InAs (space group F-43m) doped with 5.6×10²⁰ cm⁻³ B occupying 3.12% of the In sublattice, periodically repeated neutral impurity, at the pure host's r2SCAN+rVV10 lattice constants, SOC not included by r²SCAN (remark: not checked against measurements) => host-band free-carrier count per dopant 0.00
the aqueous cleavage of the Si-O bond of SiF3-OSO2OH (a cluster model of SiO2 in sulfuric acid) by HF, 3 further explicit waters, etchant at 1 mol/L, associative path by ωB97M-V/C-PCM//B3LYP-D4 (remark: this method missed its lab check; the change with temperature is unreliable) => log10 of the per-bond transition state theory rate in s⁻¹ at 80 °C in 1 M etchant 8.4
W on Pd's site in amorphous Pd80Si20, mean over sites by PBEsol on r²SCAN geometries (remark: not checked against measurements; a learned potential made the glass; sites were chosen for an easy hop of the host's atom) => ΔE‡ for the hop into a neighboring Pd vacancy 0.50 eV
free-standing (112) slab of tetragonal (P42/nmc) ZrO₂ with 10 cation layers, indices in the a, b, c = 3.6, 3.6, 5.2 Å setting, adsorbate-free by r²SCAN+rVV10 (remark: not checked against measurements) => mean cation q_Bader (cation layer 1 from the surface, two-face average) 2.60 e, mean cation q_Bader (cation layer 2 from the surface, two-face average) 2.66 e, mean cation q_Bader (cation layer 3 from the surface, two-face average) 2.69 e, mean cation q_Bader (cation layer 4 from the surface, two-face average) 2.68 e, mean cation q_Bader (cation layer 5 from the surface, two-face average) 2.69 e
HF₂⁻-mediated Ge–Ge scission of GeH(SiH₃)₂-GeH₃ (a cluster representing SiGe) in aqueous medium, direct reaction in 1 M etchant without forming an adduct, 3 extra explicit solvent waters by PBE0-D3(BJ)/SMD//B3LYP-D4 (remark: this method missed its lab check; no saddle was found, so a constrained structure stands in for it; a structure keeps a stray imaginary mode) => G_rel of the second TS (H transfer and Ge–O bond formation, 25 °C, zero at the isolated reactants) 168.0 kJ mol⁻¹
the reaction NH* → H* + N* on Sc/Si-terminated ScSi(010) (axes c < a < b) by harmonic transition-state theory on optB88-vdW//rev-vdW-DF2 (remark: the same calculation in rev-vdW-DF2 missed its lab check on barriers; the program warned about an electronic state) => log10 of the rate constant of the forward reaction in s⁻¹ at 200 °C 1.2, log10 of the rate constant of the forward reaction in s⁻¹ at 300 °C 3.4, log10 of the rate constant of the forward reaction in s⁻¹ at 400 °C 4.9
gaseous LiBr⁻, doublet, anion of: lithium bromide by ωB97X-D3(BJ) => ZPE 0.028 eV, harmonic frequency ω_e 445 cm-1
α-quartz SiO2(0001) with 9.7 geminal silanols per nm², then modified (added HF: 0.7 per nm²), recoil ejection of F from the surface, single recoil event of 10.22 eV, F knocked outward at 0° to the surface normal, starting 2.44 Å below the highest atom, 1 F-Si bond to the substrate, 1.44 nm² supercell at 0 K by r²SCAN molecular dynamics => potential energy gain after 5.39 fs 1.17 eV, potential energy gain after 11.33 fs 3.06 eV, potential energy gain after 16.97 fs 4.33 eV, potential energy gain after 25.81 fs 5.40 eV, potential energy gain after 34.54 fs 6.24 eV, potential energy gain after 45.2 fs 7.08 eV
the aqueous cleavage of the Si-O bond of Si(NH2)(OH)2-OSiH3 (a cluster model of silicon oxynitride) by H3PO4, 3 further explicit waters, etchant at 1 mol/L, associative path by r²SCAN-D4/SMD//B3LYP-D4 (remark: this method missed its lab check; probably overstates the barrier, as another protonated group would leave first) => ΔG‡(25 °C, largest rise from reactants or any earlier minimum) 65.2 kJ mol⁻¹, log10 of the per-bond transition state theory rate in s⁻¹ at 25 °C in 1 M etchant 1.4
cubic Mo in No. 229, suspended (111)-oriented film, 1.18 nm in thickness,, 13 ML thick by RPBE on rescaled r²SCAN geometries (remark: not checked against measurements) => formation energy per atom relative to the parent bulk crystal at 0 K 0.472 eV per atom, excess energy normalized by the nominal surface area at 0 K 2.82 J/m^2
rutile-structured TiO₂ with Ti-site co-substitution of 4 Al and 4 Sb per 8-f.u. supercell, lowest arrangement found, stress-free, space group P-421m, the ideal rutile cell's axes a ≤ b, single domain at 0 K and fixed strain by r²SCAN+rVV10 with PBEsol's Born charges and ε∞ (remark: this method missed its lab check; undoped rutile TiO2 comes out much too soft) => b-axis relative permittivity between −1 and +1 MV/cm 11.4, b-axis polarisation at 1 MV/cm relative to zero field 0.92 μC/cm2, volumetric capacitive energy density at 1 MV cm⁻¹ along b 0.46 J/cm³
gaseous ZnEt2(AsH3), name: (arsine)diethylzinc by ωB97M-V without VV10//ωB97X-D3(BJ) (remark: not checked against measurements) => average static electronic dipole polarizability 16.9 Å³
SiH₂Cl₂ + AlCl₃ → SiHCl₃ + AlHCl₂ (gas-phase ligand exchange) by ωB97M-V//ωB97X-D3(BJ) (remark: not checked against measurements) => ΔH_rxn at 298 K 49.5 kJ mol⁻¹, Gibbs free energy of the products relative to the reactants at 100 °C and 1 bar 48.5 kJ mol⁻¹, Gibbs free energy of the products relative to the reactants at 200 °C and 1 bar 48.1 kJ mol⁻¹, Gibbs free energy of the products relative to the reactants at 300 °C and 1 bar 47.6 kJ mol⁻¹, Gibbs free energy of the products relative to the reactants at 400 °C and 1 bar 47.0 kJ mol⁻¹
scission of the germanium–oxygen bond in Ge(OH)₂F-OSiH₃ (a molecular model for the oxide of SiGe) by HCl in water, 3 additional explicit water molecules, 1 M preassociated etchant, associative pathway by ωB97M-V/SMD//B3LYP-D4 (remark: this method missed its lab check) => ΔG‡(25 °C, largest rise from reactants or any earlier minimum) 26.5 kJ mol⁻¹, log10 of the Eyring rate constant per bond (s⁻¹) at 25 °C and 1 M preassociated etchant 8.2
gaseous GaMe(OMe)2, name: dimethoxo(methyl)gallium by binary-encounter-Bethe (BEB) theory on Hartree-Fock orbitals with an ωB97M-V threshold (remark: not checked against measurements) => maximum of the total ionization cross section σ_ion(E) for electron collisions 14.2 Å², electron energy at the ionization cross section maximum 84 eV
MnP-type NiSi in Pnma, (111) top surface, current along [1-10], single crystal with fully diffuse surfaces by r²SCAN + a Boltzmann size-effect model (remark: not checked against measurements; its bulk resistivity comes from a calculation that missed its lab check) => line resistivity at 295 K (5 nm CD, aspect ratio 1) 30.8 uOhm cm, line resistivity at 295 K (10 nm CD, aspect ratio 1) 19.5 uOhm cm, line resistivity at 295 K (20 nm CD, aspect ratio 1) 13.8 uOhm cm